r2SCAN+rVV10 predicts that Li2SrI4 (space group Pnma) has a calculated bandgap of 3.72 eV.
r2SCAN predicts that CaRh₃P₂ (space group C2/m) has a mean atomic volume of 15.4 Å^3/atom.